Computed values

formula, case, functional, remark, result
reaction Ir(C2H4)2(Cp)* → Ir(cyclo[CCHCHCHCH])(C2H4)2* + H* on Ir(100), -, r2SCAN+rVV10//rev-vdW-DF2, the same calculation in rev-vdW-DF2 missed its lab check, Ea from the adsorbed reactant 0.51 eV; ETS relative to the gas-phase reactant -1.49 eV
HCOOH(ads) → HCOO(ads) + H(ads) on Ru(0001) at a CO precoverage of 5.9 nm⁻², supercell area of 1.02 nm², r2SCAN+rVV10//rev-vdW-DF2, the same calculation in rev-vdW-DF2 missed its lab check on clean surfaces' barriers, "Ea from the adsorbed reactant 0.45 eV; reverse barrier height, Eb,rev, from products at infinite separation on the surface 1.47 eV; transition-state energy relative to that on the clean surface, both referenced to the gas phase -0.05 eV"
surface reaction (CH3)2NNH2(ads) → CH3N(CH2)NH2(ads) + H(ads) on Cp-covered Rh(111) (1.9 Cp nm⁻²), supercell area of 1.57 nm², r2SCAN+rVV10//rev-vdW-DF2, the same calculation in rev-vdW-DF2 missed its lab check on clean surfaces' barriers; the slab's lower magnetic state isn't used, Ea from the adsorbed reactant 0.71 eV